Within PBEsol on r2SCAN+rVV10 geometries, a free-standing (101) film of 8 cation layers cut from polar orthorhombic (Pca21) Hf0.5Zr0.5O2 (polar axis c, Hf and Zr in alternate planes, in-plane lattice relaxed, with areas as cut, bare, faces named by its polarization as cut) (remark: not checked against measurements; the film left that phase as it relaxed, and what it became depends on the search) is found to have a slab energy in excess of the bulk crystal divided by the total area of both surfaces of 1.086 J/m^2, a total energy relative to the bulk m-phase (P21/c) of 367.0 meV per cation and a vacuum level offset ΔE_vac (positive polar face minus negative polar face) of 0.18 eV.
Within r2SCAN with half a core hole, an O atom (neighbours In at 2.04 Å (which has 4 O), In at 2.08 Å (6 O), In at 2.15 Å (5 O); 2.31 Å from the defect) at an O vacancy (charge 0; the missing O was bonded to 4 In; nearest metals In at 1.8 Å, In at 2.0 Å, In at 2.6 Å, In at 3.0 Å and In at 3.7 Å) in non-crystalline In2O3 (spectrum broadened by 1 eV, photon energies calibrated using the experimental ZnO peak) (remark: not checked against measurements; a learned potential made the glass; it may ionize in a larger cell) is found to have an O K-edge XAS peak cross-section (1st of 4 peaks) of 0.91 Mb, an O K-edge XAS intensity at the top of peak 2 of 4 (as a cross section) of 0.88 Mb, a maximum cross-section of the 3rd of 4 peaks in the O K-edge absorption spectrum of 0.83 Mb and a photoabsorption cross-section σ at O K-edge peak 4 of 4 of 0.81 Mb.